Calculated properties

compound	symmetry	method	result
Sn3PdBa	I4mm, No. 107	isotropic Eliashberg theory in r2SCAN	superconducting transition temperature from isotropic Eliashberg theory 0.0 K
AlBe3CuPd	R3m, No. 160	r²SCAN	formation energy from the elements -0.40 eV atom⁻¹
rutile osmium(IV) oxide	-	r2SCAN, from the optical spectrum	plasma frequency ω_p of the free electrons 3.44 eV
YAg2ScF12	P-1	r²SCAN	volumetric mass density 4.20 g/cc; signed distance to the hull of all other phases (positive above) 36 meV atom⁻¹; E_coh per atom 4.26 eV atom⁻¹
LaSiH	Cmcm, No. 63	isotropic Eliashberg theory in r2SCAN	r2SCAN-based critical temperature within the isotropic Migdal–Eliashberg formalism 0.0 K
RhO(OH) (rhodium(III) oxide hydroxide)	R3m, No. 160	r2SCAN+D4	formation energy from the elements -0.99 eV atom⁻¹
KCsCl2F2	I4mm, No. 107	r²SCAN	mean atomic volume 25.8 Å³/atom
PbCs4SbF3	P3m1, No. 156	rev-vdW-DF2	theoretical E_g 0.46 eV